MnSn₂(BO₃)₂ (space group #12); r²SCAN+U+rVV10; G 19.5 GPa; E-modulus 49.7 GPa; Poisson's coefficient ν 0.27; ρ 4.71 g/cm3; bulk modulus 32.3 GPa; universal anisotropy 2.6
La₂CoNiC (space group #123); DFT (r2SCAN); resistivity–mean free path product along the worst axis 27.7 ×10⁻¹⁶ Ω m²